Calculated properties

NaIBr$_2$ (R$\bar{3}$m) was studied in hybrid DFT (HSE06), where its calculated electronic band gap equals 2.02 eV.
LiTlTe (F-43m) was studied in hybrid DFT (HSE06), where its calculated electronic band gap equals 1.20 eV.
Within hybrid DFT (HSE06), Na3YF6 (R3) is found to have a calculated electronic band gap of 8.91 eV.
GdNiGeH2 (P63/mmc) was studied in DFT (r2SCAN), where its calculated electronic band gap equals 0.00 eV.
Within hybrid DFT (HSE06), BiSBr (P3m1) is found to have a calculated electronic band gap of 2.31 eV. As measured, BiSBr (SbSI type, Pnma) has a band gap of 1.88 eV.
NaSrBiF$_6$ (P3) was studied in G0W0 with spin-orbit coupling, where its calculated electronic band gap equals 7.08 eV.
Li2ThP2 (P-3m1) was studied in hybrid DFT (HSE06), where its calculated electronic band gap equals 1.70 eV.
Within HSE06+D3, SnGeI$_4$ (P2/m) is found to have a calculated electronic band gap of 2.26 eV.
Mg2SiC2 (I-42d) was studied in DFT (r2SCAN), where its calculated electronic band gap equals 1.69 eV.
Within hybrid DFT (HSE06), YGaTeO$_6$ (P312) is found to have a calculated electronic band gap of 5.36 eV.
Within hybrid DFT (HSE06), KCuS (P2$_1$/m) is found to have a calculated electronic band gap of 3.01 eV.
Within hybrid DFT (HSE06), Cd$_4$P$_5$I (I$\bar{4}$) is found to have a calculated electronic band gap of 1.98 eV.
Within DFT (r2SCAN), SbOCl (C2/m) is found to have a calculated electronic band gap of 3.20 eV.
Within hybrid DFT (HSE06), Sr(N$_3$)$_2$ (I4/mcm) is found to have a calculated electronic band gap of 4.16 eV.
Ti$_2$(CN$_2$)N$_2$ (P$\bar{3}$m1) was studied in hybrid DFT (HSE06), where its calculated electronic band gap equals 1.83 eV.
Within hybrid DFT (HSE06), NaSH (R3m) is found to have a calculated electronic band gap of 4.51 eV.